compound	case	theory	remark	R(Zn-P_LG) in the reactant, LG = leaving group [Å]	total Wiberg-Mayer bond order to the leaving ligand	net charge on the dissociating ligand in the undissociated reactant from Bader analysis [e]	electronic dissociation energy to unrelaxed fragments [kJ mol⁻¹]
the gas-phase reaction Zn(acac)2(PH3) → Zn(acac)2 + PH3	acac: acetylacetonato	PBE0-D3(BJ)	a ligand is only loosely held	3.987	0.00	0.00	17